BiMnO(AsO4) in P-1, (1-10) surface | r²SCAN+U | surface energy: 0.61 J/m2
Cd1 O3 Sn1 in No. 62, (140)-oriented surface | r2SCAN | surface energy: 1.40 J/m2
Al1 Ge1 Li1 Te4 in No. 82, (100)-oriented surface | r²SCAN+rVV10 | surface energy: 0.47 J/m2
CaBi4O9 in P2/c, (11-1) surface | r2SCAN | surface energy: 0.59 J/m2